DFT results

| Crystal | Case | Functional | Remark | Result |
|---|---|---|---|---|
| α-cristobalite SiO2(101) with 4.9 single Si-OH groups per nm² | reaction O-Hf(C5H5)(NMe2)2* → O-HfH(C5H5)(NMe2)* + MeN=CH2 (β-hydride elimination; following O-H* + HfCp(NMe2)3 → O-Hf(C5H5)(NMe2)2* + HNMe2; the grafted Hf is bonded to one O of the surface), 1.63 nm² cell | r2SCAN+rVV10 | - | ZPE contribution to the activation energy -0.13 eV; zero-point energy correction to the reaction energy to the separated products -0.21 eV |
| strained Si0.5Ge0.5(001)-(2×1):H, lattice-matched in plane to Si (−2.0%), with the reaction site excluded from the H coverage | reaction SiHCl3(g) → SiHCl2* + Cl* (dissociative adsorption) at the two atoms of one dimer (bare Ge and bare Ge), 2.36 nm² cell | r2SCAN+rVV10 | one random arrangement of the alloy | difference in zero-point energy between the transition state and the adsorbed state -0.01 eV; change in the transition-state energy on including ZPE, versus separated reactants 0.00 eV; ΔE_ZPE of adsorption, prior to reaction 0.01 eV; ΔZPE of reaction (separated reactants → product) 0.01 eV |
| (111) surface of silicon with every outermost atom terminated by a single hydrogen atom | etch step (*Si)GeH2F + HCl(g) → *SiH + GeH2ClF(g) (HCl breaking the last Ge-Si back bond), 1.15 nm² cell | r2SCAN+rVV10 | - | change in zero-point energy from the adsorbed reactant to the transition state -0.07 eV; transition-state ZPVE relative to that of the separated reactants -0.02 eV; ΔZPE_ads (before reaction) 0.05 eV; zero-point correction ΔE_ZPE to the energy of reaction from isolated reactants to isolated products 0.05 eV |